First-principles data

## amorphous In-Ga-Zn oxide (In:Ga:Zn = 2:1:2), O atom (neighbours Ga at 1.82 Å (which has 4 O), Zn at 2.00 Å (4 O), In at 2.16 Å (5 O), In at 2.40 Å (6 O)), defect-free, quenched sample 7, 1 eV broadening, energy scale calibrated to ZnO's measured peak
r²SCAN with a full core hole results
remark: such values missed their lab check; a learned potential made the glass
onset of the O K-edge absorption (where the cross-section reaches 0.25 Mb): 532.15 eV
centroid of the O K-edge absorption (over 528 to 548 eV): 538.56 eV
peak energy of the O K-edge absorption (1st of 3 peaks): 533.7 eV
peak energy of the O K-edge absorption (2nd of 3 peaks): 535.6 eV
peak energy of the O K-edge absorption (3rd of 3 peaks): 538.8 eV

## amorphous indium gallium zinc oxide with an atomic ratio of In:Ga:Zn = 3:1:2, O atom (neighbours Ga at 1.84 Å (which has 4 O), Zn at 2.00 Å (4 O), In at 2.25 Å (6 O)), defect-free, quenched sample 5, 1 eV broadening, energy scale calibrated to ZnO's measured peak
r²SCAN with half a core hole results
remark: such values missed their lab check; a learned potential made the glass
onset of the O K-edge absorption (where the cross-section reaches 0.25 Mb): 531.91 eV
centroid of the O K-edge absorption (over 528 to 548 eV): 538.55 eV
peak energy of the O K-edge absorption (1st of 2 peaks): 535.0 eV
peak energy of the O K-edge absorption (2nd of 2 peaks): 537.5 eV

## amorphous Ga-Zn oxide (Ga:Zn = 2:1), O atom (neighbours Ga at 1.80 Å (which has 4 O), Zn at 1.90 Å (4 O), Zn at 1.97 Å (5 O)), defect-free, quenched sample 7, 1 eV broadening, energy scale calibrated to ZnO's measured peak
LAK with a full core hole on r²SCAN geometries results
remark: such values missed their lab check; a learned potential made the glass
onset of the O K-edge absorption (where the cross-section reaches 0.25 Mb): 532.02 eV
centroid of the O K-edge absorption (over 528 to 548 eV): 539.11 eV
peak energy of the O K-edge absorption (1st of 2 peaks): 537.1 eV
peak energy of the O K-edge absorption (2nd of 2 peaks): 545.7 eV

## amorphous In-Ga oxide (In:Ga = 2:1), O atom (neighbours Ga at 1.85 Å (which has 4 O), In at 2.14 Å (5 O), In at 2.32 Å (6 O), In at 2.33 Å (6 O)), defect-free, quenched sample 6, 1 eV broadening, energy scale calibrated to ZnO's measured peak
r²SCAN with half a core hole results
remark: such values missed their lab check; a learned potential made the glass
onset of the O K-edge absorption (where the cross-section reaches 0.25 Mb): 531.90 eV
centroid of the O K-edge absorption (over 528 to 548 eV): 538.72 eV
peak energy of the O K-edge absorption (1st of 3 peaks): 533.4 eV
peak energy of the O K-edge absorption (2nd of 3 peaks): 536.5 eV
peak energy of the O K-edge absorption (3rd of 3 peaks): 538.8 eV

## amorphous indium gallium zinc oxide with an atomic ratio of In:Ga:Zn = 1:4:1, O atom (neighbours Ga at 1.81 Å (which has 5 O), Ga at 1.89 Å (5 O), Ga at 1.95 Å (5 O)), defect-free, quenched sample 8, 1 eV broadening, energy scale calibrated to ZnO's measured peak
r²SCAN with half a core hole results
remark: such values missed their lab check; a learned potential made the glass
onset of the O K-edge absorption (where the cross-section reaches 0.25 Mb): 532.75 eV
centroid of the O K-edge absorption (over 528 to 548 eV): 539.84 eV
peak energy of the O K-edge absorption (1st of 4 peaks): 534.3 eV
peak energy of the O K-edge absorption (2nd of 4 peaks): 538.5 eV
peak energy of the O K-edge absorption (3rd of 4 peaks): 541.4 eV
peak energy of the O K-edge absorption (4th of 4 peaks): 545.2 eV

## amorphous InGaZnO₄ with a low mass density of 5.24 g cm⁻³, O atom (neighbours Zn at 1.92 Å (which has 4 O), In at 2.07 Å (4 O), In at 2.12 Å (4 O); 1.87 Å from the defect) at an O vacancy (charge +2; the missing O was bonded to 1 In, 1 Ga and 1 Zn; nearest metals Zn at 1.8 Å, In at 2.3 Å, Ga at 2.5 Å, Ga at 3.5 Å and In at 4.0 Å), 1 eV broadening, energy scale calibrated to ZnO's measured peak
r²SCAN with half a core hole results
remark: such values missed their lab check; a learned potential made the glass; includes a lasting rearrangement of the glass
onset of the O K-edge absorption (where the cross-section reaches 0.25 Mb): 531.48 eV
centroid of the O K-edge absorption (over 528 to 548 eV): 538.40 eV
peak energy of the O K-edge absorption (1st of 2 peaks): 534.2 eV
peak energy of the O K-edge absorption (2nd of 2 peaks): 545.7 eV

## amorphous indium gallium zinc oxide with an atomic ratio of In:Ga:Zn = 2:3:1, O atom (of a hydroxyl; neighbours Ga at 1.88 Å (which has 5 O), In at 2.21 Å (6 O); H at 0.971 Å; 0.97 Å from the defect) at interstitial H (charge +1; as a hydroxyl; nearest metals Ga at 2.4 Å, In at 2.4 Å, Zn at 2.5 Å, Ga at 2.6 Å and Ga at 2.9 Å), 1 eV broadening, energy scale calibrated to ZnO's measured peak
r²SCAN with a full core hole results
remark: such values missed their lab check; a learned potential made the glass
onset of the O K-edge absorption (where the cross-section reaches 0.25 Mb): 533.82 eV
centroid of the O K-edge absorption (over 528 to 548 eV): 539.41 eV
peak energy of the O K-edge absorption (1st of 3 peaks): 536.4 eV
peak energy of the O K-edge absorption (2nd of 3 peaks): 539.3 eV
peak energy of the O K-edge absorption (3rd of 3 peaks): 543.2 eV

## amorphous indium gallium zinc oxide with an atomic ratio of In:Ga:Zn = 3:2:1, O atom (neighbours In at 2.04 Å (which has 5 O), In at 2.07 Å (4 O), In at 2.25 Å (4 O); 3.54 Å from the defect) at an O vacancy (charge 0; the missing O was bonded to 2 In and 1 Ga; nearest metals In at 1.8 Å, In at 2.3 Å, Ga at 2.6 Å, Ga at 3.0 Å and Ga at 3.3 Å), 1 eV broadening, energy scale calibrated to ZnO's measured peak
LAK with a full core hole on r²SCAN geometries results
remark: such values missed their lab check; a learned potential made the glass; it may ionize in a larger cell
onset of the O K-edge absorption (where the cross-section reaches 0.25 Mb): 530.40 eV
centroid of the O K-edge absorption (over 528 to 548 eV): 538.11 eV
peak energy of the O K-edge absorption (1st of 4 peaks): 531.9 eV
peak energy of the O K-edge absorption (2nd of 4 peaks): 536.8 eV
peak energy of the O K-edge absorption (3rd of 4 peaks): 544.1 eV
peak energy of the O K-edge absorption (4th of 4 peaks): 546.7 eV

## amorphous-phase Ga₂O₃, O atom (neighbours Ga at 1.83 Å (which has 4 O), Ga at 1.88 Å (5 O), Ga at 2.03 Å (5 O)), defect-free, quenched sample 5, 1 eV broadening, energy scale calibrated to ZnO's measured peak
LAK with a full core hole on r²SCAN geometries results
remark: such values missed their lab check; a learned potential made the glass
onset of the O K-edge absorption (where the cross-section reaches 0.25 Mb): 532.89 eV
centroid of the O K-edge absorption (over 528 to 548 eV): 538.87 eV
peak energy of the O K-edge absorption (1st of 3 peaks): 534.5 eV
peak energy of the O K-edge absorption (2nd of 3 peaks): 539.8 eV
peak energy of the O K-edge absorption (3rd of 3 peaks): 543.8 eV

## amorphous indium gallium zinc oxide with an atomic ratio of In:Ga:Zn = 2:1:3, O atom (neighbours In at 2.09 Å (which has 6 O), In at 2.13 Å (6 O), In at 2.28 Å (6 O), Zn at 2.32 Å (4 O)), defect-free, quenched sample 6, 1 eV broadening, energy scale calibrated to ZnO's measured peak
r²SCAN with half a core hole results
remark: such values missed their lab check; a learned potential made the glass
onset of the O K-edge absorption (where the cross-section reaches 0.25 Mb): 531.11 eV
centroid of the O K-edge absorption (over 528 to 548 eV): 538.10 eV
peak energy of the O K-edge absorption (1st of 2 peaks): 533.3 eV
peak energy of the O K-edge absorption (2nd of 2 peaks): 537.7 eV

## amorphous In-Ga-O with In:Ga = 1:5, O atom (neighbours Ga at 1.83 Å (which has 4 O), Ga at 1.86 Å (4 O), In at 2.27 Å (5 O); 3.31 Å from the defect) at an O vacancy (charge 0; the missing O was bonded to 3 Ga; nearest metals Ga at 1.7 Å, Ga at 2.2 Å, Ga at 2.2 Å, Ga at 3.4 Å and Ga at 3.5 Å), 1 eV broadening, energy scale calibrated to ZnO's measured peak
LAK with a full core hole on r²SCAN geometries results
remark: such values missed their lab check; a learned potential made the glass; includes a lasting rearrangement of the glass
onset of the O K-edge absorption (where the cross-section reaches 0.25 Mb): 532.37 eV
centroid of the O K-edge absorption (over 528 to 548 eV): 538.57 eV
peak energy of the O K-edge absorption (1st of 3 peaks): 534.1 eV
peak energy of the O K-edge absorption (2nd of 3 peaks): 540.0 eV
peak energy of the O K-edge absorption (3rd of 3 peaks): 544.8 eV

## amorphous In-Zn-O with In:Zn = 1:2, O atom (neighbours Zn at 1.97 Å (which has 4 O), Zn at 1.98 Å (4 O), Zn at 2.00 Å (4 O), Zn at 2.02 Å (4 O)), defect-free, quenched sample 1, 1 eV broadening, energy scale calibrated to ZnO's measured peak
LAK with a full core hole on r²SCAN geometries results
remark: such values missed their lab check; a learned potential made the glass
onset of the O K-edge absorption (where the cross-section reaches 0.25 Mb): 532.21 eV
centroid of the O K-edge absorption (over 528 to 548 eV): 538.19 eV
peak energy of the O K-edge absorption (1st of 2 peaks): 534.2 eV
peak energy of the O K-edge absorption (2nd of 2 peaks): 536.8 eV

## amorphous Ga-Zn-O with Ga:Zn = 1:2, O atom (of a hydroxyl; neighbours Ga at 1.92 Å (which has 4 O), Zn at 2.08 Å (4 O), Zn at 2.22 Å (5 O); H at 0.970 Å; 0.97 Å from the defect) at interstitial H (charge +1; as a hydroxyl; nearest metals Ga at 2.4 Å, Zn at 2.5 Å, Zn at 2.6 Å, Ga at 2.8 Å and Zn at 3.1 Å), 1 eV broadening, energy scale calibrated to ZnO's measured peak
r²SCAN with a full core hole results
remark: such values missed their lab check; a learned potential made the glass
onset of the O K-edge absorption (where the cross-section reaches 0.25 Mb): 534.07 eV
centroid of the O K-edge absorption (over 528 to 548 eV): 539.09 eV
peak energy of the O K-edge absorption (the only peak): 536.4 eV

## amorphous indium gallium zinc oxide with an atomic ratio of In:Ga:Zn = 4:1:1, O atom (of a hydroxyl; neighbours In at 2.09 Å (which has 6 O), In at 2.19 Å (5 O); H at 0.976 Å; 0.98 Å from the defect) at interstitial H (charge +1; as a hydroxyl; nearest metals Zn at 2.5 Å, In at 2.6 Å, In at 2.6 Å, In at 3.3 Å and Zn at 3.4 Å), 1 eV broadening, energy scale calibrated to ZnO's measured peak
r²SCAN with a full core hole results
remark: such values missed their lab check; a learned potential made the glass
onset of the O K-edge absorption (where the cross-section reaches 0.25 Mb): 533.23 eV
centroid of the O K-edge absorption (over 528 to 548 eV): 539.21 eV
peak energy of the O K-edge absorption (1st of 2 peaks): 535.9 eV
peak energy of the O K-edge absorption (2nd of 2 peaks): 538.7 eV

## amorphous Ga-Zn-O with Ga:Zn = 5:1, O atom (neighbours Ga at 1.85 Å (which has 4 O), Ga at 1.88 Å (4 O), Ga at 1.93 Å (4 O); 2.43 Å from the defect) at an O vacancy (charge +2; the missing O was bonded to 3 Ga; nearest metals Ga at 2.0 Å, Ga at 2.1 Å, Ga at 2.7 Å, Ga at 2.7 Å and Zn at 3.2 Å), 1 eV broadening, energy scale calibrated to ZnO's measured peak
r²SCAN with half a core hole results
remark: such values missed their lab check; a learned potential made the glass
onset of the O K-edge absorption (where the cross-section reaches 0.25 Mb): 532.84 eV
centroid of the O K-edge absorption (over 528 to 548 eV): 539.15 eV
peak energy of the O K-edge absorption (1st of 2 peaks): 535.0 eV
peak energy of the O K-edge absorption (2nd of 2 peaks): 538.0 eV

## amorphous indium gallium zinc oxide with an atomic ratio of In:Ga:Zn = 2:1:1, O atom (neighbours In at 2.08 Å (which has 5 O), In at 2.10 Å (4 O), In at 2.27 Å (4 O), In at 2.30 Å (5 O); 2.69 Å from the defect) at an O vacancy (charge 0; the missing O was bonded to 3 In and 1 Zn; nearest metals Zn at 1.5 Å, In at 2.1 Å, In at 2.1 Å, In at 2.6 Å and In at 3.5 Å), 1 eV broadening, energy scale calibrated to ZnO's measured peak
r²SCAN with a full core hole results
remark: such values missed their lab check; a learned potential made the glass; it may ionize in a larger cell
onset of the O K-edge absorption (where the cross-section reaches 0.25 Mb): 531.44 eV
centroid of the O K-edge absorption (over 528 to 548 eV): 538.35 eV
peak energy of the O K-edge absorption (1st of 4 peaks): 532.6 eV
peak energy of the O K-edge absorption (2nd of 4 peaks): 537.9 eV
peak energy of the O K-edge absorption (3rd of 4 peaks): 543.7 eV
peak energy of the O K-edge absorption (4th of 4 peaks): 545.8 eV

## amorphous indium gallium zinc oxide with an atomic ratio of In:Ga:Zn = 3:1:1, O atom (of those within 4 Å) whose 1s level changes most at an O vacancy (charge +2)
r²SCAN with a full core hole results
remark: such values missed their lab check; a learned potential made the glass; some sites aren't minima in HSE06; some sites include a lasting rearrangement of the glass
onset of the O K-edge absorption (where the cross-section reaches 0.25 Mb, with 1 eV broadening, calibrated to ZnO's measured peak, mean over the 4 sites where it's bonded to 3 In): 531.24 eV
onset of the O K-edge absorption (where the cross-section reaches 0.25 Mb, with 1 eV broadening, calibrated to ZnO's measured peak, mean over the 4 sites where it's bonded to 4 In): 531.22 eV
onset of the O K-edge absorption (where the cross-section reaches 0.25 Mb, with 1 eV broadening, calibrated to ZnO's measured peak, mean over the 5 sites where it's bonded to 1 In, 1 Ga and 1 Zn): 531.55 eV
centroid of the O K-edge absorption (over 528 to 548 eV, with 1 eV broadening, calibrated to ZnO's measured peak, mean over 34 sites): 538.35 eV
centroid of the O K-edge absorption (over 528 to 548 eV, with 1 eV broadening, calibrated to ZnO's measured peak, lowest of 34 sites): 537.80 eV
centroid of the O K-edge absorption (over 528 to 548 eV, with 1 eV broadening, calibrated to ZnO's measured peak, highest of 34 sites): 538.86 eV

## amorphous In-Zn oxide (In:Zn = 1:3), O atom (neighbours Zn at 1.98 Å (which has 4 O), Zn at 2.02 Å (4 O), In at 2.17 Å (5 O), In at 2.37 Å (6 O)), defect-free, quenched sample 6, 1 eV broadening, energy scale calibrated to ZnO's measured peak
r²SCAN with half a core hole results
remark: such values missed their lab check; a learned potential made the glass
onset of the O K-edge absorption (where the cross-section reaches 0.25 Mb): 531.28 eV
centroid of the O K-edge absorption (over 528 to 548 eV): 538.19 eV
peak energy of the O K-edge absorption (1st of 2 peaks): 536.9 eV
peak energy of the O K-edge absorption (2nd of 2 peaks): 541.1 eV

## amorphous indium gallium zinc oxide with an atomic ratio of In:Ga:Zn = 1:3:6, mean spectrum of 8 random O atoms, defect-free, quenched sample 5, 1 eV broadening, energy scale calibrated to ZnO's measured peak
LAK with a full core hole on r²SCAN geometries results
remark: such values missed their lab check; a learned potential made the glass
onset of the O K-edge absorption (where the cross-section reaches 0.25 Mb): 532.05 eV
centroid of the O K-edge absorption (over 528 to 548 eV): 538.53 eV
peak energy of the O K-edge absorption (the only peak): 534.5 eV

## amorphous In-Ga-Zn oxide (In:Ga:Zn = 1:1:2), O atom (neighbours Ga at 1.84 Å (which has 4 O), Ga at 1.88 Å (4 O), Zn at 2.06 Å (4 O), Zn at 2.44 Å (4 O)), defect-free, quenched sample 5, 1 eV broadening, energy scale calibrated to ZnO's measured peak
r²SCAN with half a core hole results
remark: such values missed their lab check; a learned potential made the glass
onset of the O K-edge absorption (where the cross-section reaches 0.25 Mb): 533.12 eV
centroid of the O K-edge absorption (over 528 to 548 eV): 538.90 eV
peak energy of the O K-edge absorption (1st of 3 peaks): 535.4 eV
peak energy of the O K-edge absorption (2nd of 3 peaks): 537.1 eV
peak energy of the O K-edge absorption (3rd of 3 peaks): 546.1 eV

## amorphous In-Zn-O with In:Zn = 1:1, O atom (neighbours In at 2.06 Å (which has 5 O), In at 2.08 Å (5 O), In at 2.36 Å (6 O), In at 2.51 Å (6 O)), defect-free, quenched sample 5, 1 eV broadening, energy scale calibrated to ZnO's measured peak
r²SCAN with a full core hole results
remark: such values missed their lab check; a learned potential made the glass
onset of the O K-edge absorption (where the cross-section reaches 0.25 Mb): 531.33 eV
centroid of the O K-edge absorption (over 528 to 548 eV): 538.08 eV
peak energy of the O K-edge absorption (1st of 3 peaks): 533.1 eV
peak energy of the O K-edge absorption (2nd of 3 peaks): 536.8 eV
peak energy of the O K-edge absorption (3rd of 3 peaks): 540.0 eV

## amorphous In-Zn-O with In:Zn = 2:1, O atom (neighbours Zn at 1.98 Å (which has 4 O), In at 2.11 Å (5 O), In at 2.16 Å (5 O), In at 2.22 Å (5 O)), defect-free, quenched sample 4, 1 eV broadening, energy scale calibrated to ZnO's measured peak
r²SCAN with a full core hole results
remark: such values missed their lab check; a learned potential made the glass
onset of the O K-edge absorption (where the cross-section reaches 0.25 Mb): 532.02 eV
centroid of the O K-edge absorption (over 528 to 548 eV): 538.23 eV
peak energy of the O K-edge absorption (1st of 2 peaks): 533.5 eV
peak energy of the O K-edge absorption (2nd of 2 peaks): 538.4 eV

## amorphous In-Ga oxide (In:Ga = 1:2), mean spectrum of 8 random O atoms, defect-free, quenched sample 7, 1 eV broadening, energy scale calibrated to ZnO's measured peak
r²SCAN with a full core hole results
remark: such values missed their lab check; a learned potential made the glass
onset of the O K-edge absorption (where the cross-section reaches 0.25 Mb): 532.45 eV
centroid of the O K-edge absorption (over 528 to 548 eV): 538.74 eV
peak energy of the O K-edge absorption (1st of 2 peaks): 534.4 eV
peak energy of the O K-edge absorption (2nd of 2 peaks): 538.0 eV

## amorphous Ga-Zn-O with Ga:Zn = 1:5, O atom (neighbours Zn at 1.79 Å (which has 3 O), Zn at 1.91 Å (4 O), Zn at 1.91 Å (4 O); 3.02 Å from the defect) at an O vacancy (charge 0; the missing O was bonded to 1 Ga and 2 Zn; nearest metals Ga at 1.5 Å, Zn at 1.5 Å, Zn at 2.2 Å, Zn at 3.2 Å and Zn at 3.6 Å), 1 eV broadening, energy scale calibrated to ZnO's measured peak
r²SCAN with half a core hole results
remark: such values missed their lab check; a learned potential made the glass
onset of the O K-edge absorption (where the cross-section reaches 0.25 Mb): 531.29 eV
centroid of the O K-edge absorption (over 528 to 548 eV): 539.02 eV
peak energy of the O K-edge absorption (1st of 4 peaks): 535.2 eV
peak energy of the O K-edge absorption (2nd of 4 peaks): 536.7 eV
peak energy of the O K-edge absorption (3rd of 4 peaks): 544.5 eV
peak energy of the O K-edge absorption (4th of 4 peaks): 546.6 eV